Simulation summary

At the r2SCAN+rVV10 level, MoOCl4 adsorbed on dimerized Si(100)-(2×1) slab bearing one OH per dimer along one side of the row and one H per dimer along the other (simulation cell cross-section 1.18 nm²) (remark: an electron probably moves on adsorption) shows a supercell dipole moment change due to adsorption, positive when the positive end points to the vacuum of -1.13 e Å, a zero-point energy (ZPE) contribution to the adsorption energy of 0.02 eV and a ΔS_ads^harm at 250 °C, 1 bar of -174 J/(mol K).
According to transition-state theory on ωB97M-V//r2SCAN+rVV10, the reaction O-[C3H9Si]* + HfI4 → O-HfI3* + [C3H9Si]I at a full inhibitor layer of (dimethylamino)trimethylsilane (bound by SiMe3(NMe2) + H* → SiC3H9* + C2H7N; 2.5 per nm²) on amorphous HfO2 with 6.7 OH per nm² (1.19 nm² cell, gas at 10 Pa) (remark: not checked against measurements; one patch of a glass that a learned potential made; with estimated vibrations) has a log k (base 10, k in s⁻¹) for the surface reaction from the adsorbed state at 250 °C of -9.7.
According to transition-state theory on optB88-vdW//r2SCAN+rVV10, MoCl5 adsorbed on clean Cu(100) surface (in-plane cell area 1.01 nm², pressure of the gas 10 Pa) (remark: not checked against measurements) has a common logarithm of the fraction of sites occupied by the intact molecule at equilibrium at 250 °C, disregarding reactions of 0.0.
According to rev-vdW-DF2//r2SCAN+rVV10, RuO4 adsorbed on a full inhibitor layer of hexafluoroacetylacetone (enol) (bound by Hhfac → C5HO2F6* + ½ H2; 2.8 per nm²), less one molecule per cell, on pristine TiN(100) (simulation cell cross-section 1.78 nm²) (remark: not checked against measurements; its electronic state is in doubt) has a molecular adsorption energy (negative if bound) of -6.21 eV.